BaC2O4 (P-1) | DFT (r2SCAN) | mean Bader basin volume (Ba): 23.9 Å³ | mean Bader basin volume (C): 5.0 Å³ | mean Bader basin volume (O): 15.4 Å³
Ba6Ga2I3Br (C2/m) | r²SCAN+rVV10 | mean Bader basin volume (Ba): 32.6 Å³ | mean Bader basin volume (Ga): 53.1 Å³ | mean Bader basin volume (I): 54.8 Å³ | mean Bader basin volume (Br): 41.7 Å³
Ho2Pt9Ge3 (C2/c) | DFT (r2SCAN) | mean Bader basin volume (Ho): 13.9 Å³ | mean Bader basin volume (Pt): 18.8 Å³ | mean Bader basin volume (Ge): 11.9 Å³
YbMo2Al4 (I4/mmm) | DFT (r2SCAN) | mean Bader basin volume (Yb): 15.5 Å³ | mean Bader basin volume (Mo): 21.7 Å³ | mean Bader basin volume (Al): 15.2 Å³
ThNBr (P4/nmm) | r²SCAN+rVV10 | mean Bader basin volume (Th): 19.9 Å³ | mean Bader basin volume (N): 13.3 Å³ | mean Bader basin volume (Br): 30.4 Å³
CsNaSnBr6 (P312) | r²SCAN+rVV10 | mean Bader basin volume (Cs): 39.8 Å³ | mean Bader basin volume (Na): 9.3 Å³ | mean Bader basin volume (Sn): 14.6 Å³ | mean Bader basin volume (Br): 41.4 Å³
ZnCN2 (I-42d, tetragonal) | DFT (r2SCAN) | mean Bader basin volume (Zn): 11.3 Å³ | mean Bader basin volume (C): 6.9 Å³ | mean Bader basin volume (N): 17.0 Å³
sodium cerium cobalt fluoride Na2CeCoF8 (P2/m, monoclinic) | r²SCAN+U | mean Bader basin volume (Na): 8.0 Å³ | mean Bader basin volume (Ce): 14.7 Å³ | mean Bader basin volume (Co): 10.4 Å³ | mean Bader basin volume (F): 14.1 Å³
ordered K1.5Na0.5FeO4 (P-3m1, trigonal) | r²SCAN+U | mean Bader basin volume (K): 19.0 Å³ | mean Bader basin volume (Na): 7.8 Å³ | mean Bader basin volume (Fe): 7.5 Å³ | mean Bader basin volume (O): 17.0 Å³
VPt9Sn2 intermetallic (P4/mmm, tetragonal) | DFT (r2SCAN) | mean Bader basin volume (V): 9.2 Å³ | mean Bader basin volume (Pt): 17.1 Å³ | mean Bader basin volume (Sn): 13.6 Å³
hafnium titanium carbide HfTi2C (R-3m, rhombohedral) | DFT (r2SCAN) | mean Bader basin volume (Hf): 25.8 Å³ | mean Bader basin volume (Ti): 11.2 Å³ | mean Bader basin volume (C): 13.3 Å³
LaMg9Zn2 intermetallic (I41/amd, tetragonal) | DFT (r2SCAN) | mean Bader basin volume (La): 30.5 Å³ | mean Bader basin volume (Mg): 12.5 Å³ | mean Bader basin volume (Zn): 54.2 Å³
lithium strontium rhodium hydride LiSrRhH6 (F-43m, cubic) | DFT (r2SCAN) | mean Bader basin volume (Li): 4.5 Å³ | mean Bader basin volume (Sr): 17.6 Å³ | mean Bader basin volume (Rh): 18.2 Å³ | mean Bader basin volume (H): 9.5 Å³
Mg6Au5Sn intermetallic (Immm, orthorhombic) | DFT (r2SCAN) | mean Bader basin volume (Mg): 5.9 Å³ | mean Bader basin volume (Au): 30.8 Å³ | mean Bader basin volume (Sn): 30.3 Å³
Pd3CuAu4 intermetallic (C2/m, monoclinic) | DFT (r2SCAN) | mean Bader basin volume (Pd): 15.2 Å³ | mean Bader basin volume (Cu): 11.3 Å³ | mean Bader basin volume (Au): 17.4 Å³
NbV2In intermetallic (P4/mmm, tetragonal) | DFT (r2SCAN) | mean Bader basin volume (Nb): 18.2 Å³ | mean Bader basin volume (V): 14.0 Å³ | mean Bader basin volume (In): 22.6 Å³
Ag4ZnAl3 (I4/mmm) | DFT (r2SCAN) | mean Bader basin volume (Ag): 19.3 Å³ | mean Bader basin volume (Zn): 14.4 Å³ | mean Bader basin volume (Al): 12.4 Å³
YWO4Cl (C2/m, monoclinic) | DFT (r2SCAN) | mean Bader basin volume (Y): 12.5 Å³ | mean Bader basin volume (W): 11.4 Å³ | mean Bader basin volume (O): 16.3 Å³ | mean Bader basin volume (Cl): 31.1 Å³
ordered Zr0.5Ti0.5As0.5P0.5 (P63mc, hexagonal) | DFT (r2SCAN) | mean Bader basin volume (Zr): 13.8 Å³ | mean Bader basin volume (Ti): 10.1 Å³ | mean Bader basin volume (As): 25.0 Å³ | mean Bader basin volume (P): 22.4 Å³
BaPbSi3O9 (P-6c2, hexagonal) | DFT (r2SCAN) | mean Bader basin volume (Ba): 26.4 Å³ | mean Bader basin volume (Pb): 13.2 Å³ | mean Bader basin volume (Si): 2.8 Å³ | mean Bader basin volume (O): 16.8 Å³
C12H14Cl4N4O2Pt (P-1, triclinic) | r²SCAN+rVV10 | mean Bader basin volume (Pt): 19.7 Å³ | mean Bader basin volume (C): 9.0 Å³ | mean Bader basin volume (O): 17.8 Å³ | mean Bader basin volume (N): 14.5 Å³ | mean Bader basin volume (H): 4.3 Å³ | mean Bader basin volume (Cl): 29.2 Å³
Ba2Mg5In3 intermetallic (P-4m2, tetragonal) | DFT (r2SCAN) | mean Bader basin volume (Ba): 31.4 Å³ | mean Bader basin volume (Mg): 24.8 Å³ | mean Bader basin volume (In): 39.6 Å³
HgZnP2O7 (C2) | DFT (r2SCAN) | mean Bader basin volume (Hg): 17.8 Å³ | mean Bader basin volume (Zn): 9.0 Å³ | mean Bader basin volume (P): 2.8 Å³ | mean Bader basin volume (O): 13.7 Å³
NaCa2SbO (P4/mmm, tetragonal) | DFT (r2SCAN) | mean Bader basin volume (Na): 8.8 Å³ | mean Bader basin volume (Ca): 14.0 Å³ | mean Bader basin volume (Sb): 51.6 Å³ | mean Bader basin volume (O): 17.4 Å³